First-principles data

Crystal & Space group & Functional & Density of states at the Fermi level [per eV per atom] \\
\hline
rhombohedral RhFeSr2O6 & R-3, rhombohedral & r2SCAN+U & 0.28 \\
tetragonal GaRh5Mg2Si2 & P4/mbm, tetragonal & r2SCAN & 0.29 \\
rock-salt YSb & - & r2SCAN+rVV10 & 0.11 \\
tetragonal AgSrTe2S4 & I-42m, tetragonal & r2SCAN & 0.23 \\
monoclinic Ir4Fe3W & C2/m, monoclinic & r2SCAN & 0.61 \\
orthorhombic Ag2RhSr3 & Pnma, orthorhombic & r2SCAN & 0.65 \\
La2PtGa3 & Fmmm & r2SCAN & 0.83 \\
tetragonal GaIn3Sc12 & P4/mmm, tetragonal & r2SCAN & 0.62 \\
orthorhombic Zn2ScGe2 & Cmcm, orthorhombic & r2SCAN & 0.24 \\
orthorhombic Fe5Si3 & Pbam, orthorhombic & r2SCAN & 0.52 \\
monoclinic IrLaSi & P21/c, monoclinic & r2SCAN & 0.35 \\
tetragonal Pt3PdMg2Si4 & P-4m2, tetragonal & r2SCAN & 0.43 \\
monoclinic ScMn2Tl3Te6 & C2/m, monoclinic & r2SCAN+rVV10 & 0.39 \\
Sr3Ca12Mg & P4/mmm & r2SCAN & 1.24 \\
trigonal Zn3Cu4Ti2 & P-3m1, trigonal & r2SCAN & 0.39 \\
orthorhombic Al8Ir2Mo & Immm, orthorhombic & r2SCAN & 0.12 \\
Ti2MoSi6 & C222 & r2SCAN & 0.26 \\
hexagonal Ga3CoLa3Si2 & P-62m, hexagonal & r2SCAN & 0.28 \\
trigonal Mn2AgTl3Cl9 & P-3m1, trigonal & r2SCAN+U+rVV10 & 0.13 \\
tetragonal Ga4Pt3NiY2 & P-4m2, tetragonal & r2SCAN & 0.53 \\
CrCo3Ni & P-1 & r2SCAN & 0.84 \\
orthorhombic ScYGe2 & Pmc21, orthorhombic & r2SCAN & 0.43 \\
Fe13Si3 & Pm-3m & r2SCAN & 0.71 \\
tetragonal CuNi9V2 & P4/mmm, tetragonal & r2SCAN & 0.51 \\
monoclinic SnZrK2Te4 & P2/m, monoclinic & r2SCAN+rVV10 & 0.046 \\
orthorhombic Ru2FeLa2 & Immm, orthorhombic & r2SCAN & 0.48 \\
MgAg5Zn4 & P4/mmm & r2SCAN & 0.23 \\
tetragonal Ga3AgLa & I-4m2, tetragonal & r2SCAN & 0.27 \\
tetragonal Sc20O19 & I4/m, tetragonal & r2SCAN & 0.41 \\
monoclinic Co3Fe5 & C2, monoclinic & r2SCAN & 0.34 \\
tetragonal Sn3IrSr & I4mm, tetragonal & r2SCAN & 0.33 \\
Sc6CuZn3 & P21/m & r2SCAN & 0.77 \\